DFT results

NiAl6 intermetallic (R-3, #148)
functional: r²SCAN
average DOS within approximately ±0.4 eV of the Fermi level: 0.354 states/eV per atom

Mg3ZrCu4 intermetallic (R-3m, #166), Ti at the Zr position, substitution level 1/4
functional: r2SCAN+SOC
average DOS within approximately ±0.4 eV of the Fermi level: 0.428 states/eV per atom

MnN (manganese nitride) (Fm-3m, #225), Br at the N position, substitution level 1/16
functional: mBEEF
remark: not the ground state
average DOS within approximately ±0.4 eV of the Fermi level: 0.479 states/eV per atom
spin polarisation near the Fermi level: 15.87 %
net magnetic moment of the simulation cell (spin only): 54.21 μB
largest local spin magnetic moment μ_spin: 3.514 μB

Cu2MgSiS2Se2 (C2, #5), As at the S position, substitution level 1/8
functional: MS0
remark: doubtful: it includes the strain energy of another functional's geometry
substitution energy E_sub: 1.76 eV

CoPd2 intermetallic (Immm, #71), (110) slab, 10.9 Å thick layer
functional: PBEsol
magnetic moment: 0.89 μ_B/atom

TiNb intermetallic (P4/mmm, #123)
functional: PBEsol
volume per atom: 16.9 Å3/atom

MgSc2O (magnesium scandium oxide) (R3m, #160), (11-20) slab, 8.0 Å thick layer
functional: PBEsol
average DOS within approximately ±0.2 eV of the Fermi level: 0.967 states/eV per atom

Fe3Co4Ni5 intermetallic (P2/m, #10)
functional: LDA
average DOS within approximately ±0.4 eV of the Fermi level: 0.996 states/eV per atom
spin polarisation near the Fermi level: -33.17 %
largest local spin magnetic moment μ_spin: 2.596 μB